When a C atom (in C4H12N, which has no bond to the surface; bonded to 3 H and C; 2.6 Å above the adsorbate-free surface's top heavy atom) of reacted HNEt2 (turned into C4H12N (with H from the slab, with no bond to the surface)) on amorphous SiO$_2$ bearing 4.1 OH groups per square nanometer (adsorption density 0.69 nm⁻²) is calculated with r²SCAN+rVV10 (remark: one small patch, and a learned potential made the glass; the surface is metastable, as it has a lower form; other products may be lower), the bonded C–H distance is 1.09 Å and the r(C-C) is 1.51 Å.